Simulation summary

Fe/1H-MoSe₂ free-standing monolayer with a four-Se vacancy cluster made of two adjacent empty columns (one Fe atom), adsorbed state, 77-atom supercell of the sheet by HSE06+rVV10 on r²SCAN+rVV10 geometries -> energy of the highest occupied state referenced to the atom-side vacuum level -5.47 eV, lowest unoccupied level relative to vacuum on the atom side -4.51 eV
Ga adatom on free-standing h-BN monolayer containing a four-atom nanopore (one N and its three nearest neighbours) with one H attached to each of its 6 rim atoms, adsorbed state, 74-atom supercell of the sheet by HSE06+rVV10 on r²SCAN+rVV10 geometries -> energy of the highest occupied state referenced to the atom-side vacuum level -3.54 eV, lowest unoccupied level relative to vacuum on the atom side -2.01 eV
single Cd adatom on a free-standing pristine 1T-HfSe₂ monolayer, adsorbed state, 48-atom supercell of the sheet by HSE06+rVV10 on r²SCAN+rVV10 geometries -> energy of the highest occupied state referenced to the atom-side vacuum level -5.64 eV, lowest unoccupied level relative to vacuum on the atom side -4.80 eV
single Mn atom on free-standing monolayer 1H-MoSe₂ with a single Mo vacancy, adsorbed state, 80-atom supercell of the sheet by HSE06+rVV10 on r²SCAN+rVV10 geometries -> energy of the highest occupied state referenced to the atom-side vacuum level -5.31 eV, lowest unoccupied level relative to vacuum on the atom side -4.48 eV
single Mn adatom on a free-standing pristine GaSe monolayer, adsorbed state, 64-atom supercell of the sheet by HSE06+rVV10 on r²SCAN+rVV10 geometries -> energy of the highest occupied state referenced to the atom-side vacuum level -5.11 eV, lowest unoccupied level relative to vacuum on the atom side -4.07 eV
one Ir atom on a perfect, vacancy-free 1H-MoSe₂ ML sheet (freestanding), adsorbed state, 81-atom supercell of the sheet by HSE06+rVV10 on r²SCAN+rVV10 geometries -> energy of the highest occupied state referenced to the atom-side vacuum level -5.35 eV, lowest unoccupied level relative to vacuum on the atom side -4.40 eV
one Ti atom on free-standing monolayer 1H-WSe2 with two Se vacancies, one in each face and as close as they can be, where it lands, in a periodic sheet of 79 atoms by HSE06+rVV10 on r²SCAN+rVV10 geometries -> energy of the highest occupied state referenced to the atom-side vacuum level -5.19 eV, lowest unoccupied level relative to vacuum on the atom side -3.55 eV
one Nb atom on free-standing pristine monolayer 1H-MoS2, where it lands, in a periodic sheet of 81 atoms by HSE06+rVV10 on r²SCAN+rVV10 geometries -> energy of the highest occupied state referenced to the atom-side vacuum level -4.78 eV, lowest unoccupied level relative to vacuum on the atom side -3.79 eV
one Li atom on a substrate-free 1H-MoSe₂ single layer with an isolated Se vacancy in the upper atomic plane of Se, adatom arriving from the upper side, at its relaxed position, 80-atom periodic layer by HSE06+rVV10 on r²SCAN+rVV10 geometries -> energy of the highest occupied state referenced to the atom-side vacuum level -5.22 eV, lowest unoccupied level relative to vacuum on the atom side -4.02 eV
lone gallium atom on a free-standing one-layer 1T-PtS₂ membrane with one missing S atom in the top face, adatom arriving from the upper side, at its relaxed position, 47-atom periodic layer by HSE06+rVV10 on r²SCAN+rVV10 geometries -> energy of the highest occupied state referenced to the atom-side vacuum level -6.06 eV, lowest unoccupied level relative to vacuum on the atom side -4.90 eV
lone manganese atom on a free-standing one-layer 1T-PtSe₂ membrane with one missing Se atom in the top face, adatom arriving from the upper side, at its relaxed position, 47-atom periodic layer by HSE06+rVV10 on r²SCAN+rVV10 geometries -> energy of the highest occupied state referenced to the atom-side vacuum level -5.79 eV, lowest unoccupied level relative to vacuum on the atom side -4.33 eV
one Mg atom on free-standing monolayer h-BN with a Stone-Wales defect, where it lands from above, in a periodic sheet of 72 atoms by r²SCAN+rVV10 (remark: the atom heals the defect) -> energy of the highest occupied state referenced to the atom-side vacuum level -4.76 eV, lowest unoccupied level relative to vacuum on the atom side -1.92 eV
one Hf atom on free-standing monolayer 1H-MoS2 with a vacancy of one Mo and three of its S neighbours (cut from the upper face), where it lands from above, in a periodic sheet of 77 atoms by r²SCAN+rVV10 -> energy of the highest occupied state referenced to the atom-side vacuum level -5.97 eV, lowest unoccupied level relative to vacuum on the atom side -5.66 eV
single Mo adatom on a free-standing pristine hexagonal SiO₂ bilayer, adsorbed state, 84-atom supercell of the sheet by HSE06+rVV10 on r²SCAN+rVV10 geometries -> energy of the highest occupied state referenced to the atom-side vacuum level -4.65 eV, lowest unoccupied level relative to vacuum on the atom side -2.45 eV
isolated Ag atom on free-standing monolayer h-BN with a 55-77 Stone-Wales defect, adatom arriving from the upper side, at its relaxed position, 72-atom periodic layer by HSE06+rVV10 on r²SCAN+rVV10 geometries (remark: the atom heals the defect) -> energy of the highest occupied state referenced to the atom-side vacuum level -4.52 eV, lowest unoccupied level relative to vacuum on the atom side -2.95 eV
individual Co atom on a free-standing 1H-WS₂ membrane with a defect cut from its upper face by removing one W and three S atoms bonded to it, adatom arriving from the upper side, at its relaxed position, 77-atom periodic layer by r²SCAN+rVV10 -> energy of the highest occupied state referenced to the atom-side vacuum level -5.71 eV, lowest unoccupied level relative to vacuum on the atom side -5.26 eV
single Zr adatom on a free-standing pristine 1T-SnS₂ monolayer, adsorbed state, 48-atom supercell of the sheet by r²SCAN+rVV10 (remark: the spin state depends on the k-mesh) -> energy of the highest occupied state referenced to the atom-side vacuum level -4.89 eV, lowest unoccupied level relative to vacuum on the atom side -4.78 eV
one Rh atom on a substrate-free 1H-MoTe₂ single layer with an isolated Te vacancy in the upper atomic plane of Te, adatom arriving from the upper side, at its relaxed position, 62-atom periodic layer by r²SCAN+rVV10 -> energy of the highest occupied state referenced to the atom-side vacuum level -4.88 eV, lowest unoccupied level relative to vacuum on the atom side -4.38 eV
single Rh atom on unsupported monolayer hexagonal BN with one B vacancy at 6% equibiaxial tensile strain, adsorbed state, 71-atom supercell of the sheet by HSE06+rVV10 on r²SCAN+rVV10 geometries -> energy of the highest occupied state referenced to the atom-side vacuum level -6.25 eV, lowest unoccupied level relative to vacuum on the atom side -3.06 eV
isolated Ir atom on substrate-free 1H-MoS₂ single layer with a through-thickness S divacancy, one S atom missing from each face at the same lateral site, adsorbed state, 79-atom supercell of the sheet by r²SCAN+rVV10 -> energy of the highest occupied state referenced to the atom-side vacuum level -5.57 eV, lowest unoccupied level relative to vacuum on the atom side -4.84 eV
lone titanium atom on a free-standing one-layer 1T-PtS₂ membrane with one missing S atom in the top face, adatom arriving from the upper side, at its relaxed position, 47-atom periodic layer by HSE06+rVV10 on r²SCAN+rVV10 geometries -> energy of the highest occupied state referenced to the atom-side vacuum level -6.51 eV, lowest unoccupied level relative to vacuum on the atom side -4.14 eV
single Ti atom on free-standing monolayer 1H-MoSe₂ with a single Mo vacancy, adsorbed state, 80-atom supercell of the sheet by r²SCAN+rVV10 -> energy of the highest occupied state referenced to the atom-side vacuum level -5.50 eV, lowest unoccupied level relative to vacuum on the atom side -5.20 eV
lone niobium atom on a free-standing one-layer 1T-HfSe₂ membrane with one missing Se atom in the top face, adatom arriving from the upper side, at its relaxed position, 47-atom periodic layer by HSE06+rVV10 on r²SCAN+rVV10 geometries -> energy of the highest occupied state referenced to the atom-side vacuum level -5.34 eV, lowest unoccupied level relative to vacuum on the atom side -4.53 eV
single Ga adatom on a free-standing pristine hexagonal SiO₂ bilayer, adsorbed state, 84-atom supercell of the sheet by r²SCAN+rVV10 -> energy of the highest occupied state referenced to the atom-side vacuum level -3.27 eV, lowest unoccupied level relative to vacuum on the atom side -2.44 eV